rhombohedral Sn$_4$AgAu$_3$ (space group No. 146) was studied in PET-OMAD-S (machine-learned potential), where its lowest optical-branch frequency at the BZ center (negative for an imaginary mode) equals 23.75 cm⁻¹.
Within HSEsol, a two-dimensional crystal of BiSbTe$_3$ (remark: doubtful) is found to have an ionization potential of 5.5 eV.
AgCrSe2 (space group R3m) was studied in PET-OMat-S (machine-learned potential), where its lowest optical-branch frequency at the BZ center (negative for an imaginary mode) equals 38.56 cm⁻¹.
Al2TiO5 (space group Cmc21) (+3% uniaxial strain along [010], other dimensions held) was studied in PET-MAD-S 1.6 (machine-learned potential), where its E$_{strain}$ equals 9.683 meV atom⁻¹ and its uniaxial stress (+ tensile, − compressive) equals 9.787 GPa.
rock-salt TaC (space group Fm-3m) (+1% uniaxial strain along [111]) was studied in GGA-PBE, where its DOS near E$_F$ (about ±0.2 eV) equals 0.324 states/eV per atom, its average band velocity magnitude at E$_F$ equals 9.359 10⁵ m/s, its E$_{strain}$ equals 1.261 meV atom⁻¹ and its uniaxial stress (+ tensile, − compressive) equals 4.138 GPa.
Within GGA-PBE, CdZn2S3 (space group P3m1) (-1.2% biaxial strain in the (0001) plane) (remark: without LO-TO splitting) is found to have a highest-frequency Γ mode without LO–TO splitting of 328 cm⁻¹.
β-Ge$_3$N$_4$ (space group No. 176) (+1.6% strain applied along the [0001] axis) was studied in GGA-PBE, where its average transverse strain equals -0.311 %.
Cd2FeNi3O8 (space group R-3m) was studied in r²SCAN, where its net magnetic moment μ equals 0.6 μB/atom.
Within SevenNet-0 (machine-learned potential), a two-dimensional crystal of HfSSe (uniaxial strain of +0.8% parallel to the shortest primitive vector) is found to have an E$_{strain}$ of 0.423 meV atom⁻¹ and a 2D uniaxial stress σ (positive in tension) of 0.418 N/m.
CaSrSn2O6 (space group P4/mmm) was studied in AM05, where its electron band mass equals 0.17 m₀.
Within PW91, trigonal NbZrHfN$_3$ (space group No. 156) is found to have an average volume per atom of 12 Å³/atom.
trigonal Mo$_3$WS$_4$Se$_4$ (space group No. 156) (+2% equibiaxial strain in (0001)) was studied in PBE0@PBE, where its calculated band-gap energy equals 1.3 eV.